First-principles data

| Formula | Symmetry | System | Theory | Remark | Result |
|---|---|---|---|---|---|
| Al4PAs3 | Pm | - | GGA-PBEsol | - | hole eff. mass (directional harmonic avg.) 0.312 m_0; isotropic shear modulus μ (Hill approximation) 39.41 GPa; Hill Young's modulus EH 100.8 GPa; Hill-averaged Poisson ratio 0.278; empirically estimated Vickers hardness 5.951 GPa |
| Ge2SSe | - | sheet, +2% uniaxial strain in its plane, at right angles to a shortest lattice vector | GGA-PBEsol | - | electron affinity 3.5 eV |
| Zn3SSeTe | #8 | -0.8% uniaxial strain along [010] | GGA-PBE | - | theoretical band-gap energy 1.0 eV |
| GeSiO4 | #5 | -0.75% uniaxial strain along [100] | GGA-PBE | doubtful | hole eff. mass (directional harmonic avg.) 4.426 m_0 |
| alpha-lithium aluminum oxide | #166 | - | PBE0@PBE | - | theoretical lowest direct band-gap energy E_dir 9.145 eV |
| ZnHgTe2 | #160 | +1% biaxial strain in the (0001) plane | DFT-LDA | doubtful: the gap is so narrow that the bands may be crossed or inverted | theoretical lowest direct band-gap energy E_dir 0.113 eV |
| Ni2GeSi | #11 | +1% uniaxial strain along [010] | GGA-PBE | - | N(E) within ~0.2 eV of EF 0.308 states/eV per atom; strain-induced change in total energy 0.455 meV per atom; uniaxial normal stress (compression negative) 0.967 GPa |
| CuAg7O4 | #166 | - | r²SCAN | doubtful | enthalpy of formation -0.2 eV atom⁻¹ |